{"formula": "amorphous Ga-Zn oxide (Ga:Zn = 1:5)", "case": "O atom (neighbours Zn at 1.93 Å (which has 3 O), Zn at 1.95 Å (4 O), Zn at 2.00 Å (4 O), Zn at 2.14 Å (5 O); 3.65 Å from the defect) at an O vacancy (charge +1; the missing O was bonded to 5 Zn; nearest metals Zn at 2.2 Å, Zn at 2.2 Å, Zn at 2.3 Å, Zn at 2.4 Å and Zn at 2.7 Å)", "xc": "r2SCAN", "remark": "a learned potential made the glass; it may ionize in a larger cell; this form is never the stable one in HSE06", "N_s↑ − N_s↓ in the atom's PAW sphere [electrons]": 0.004, "spin-up minus spin-down p occupancy of the atom's PAW sphere [electrons]": 0.043}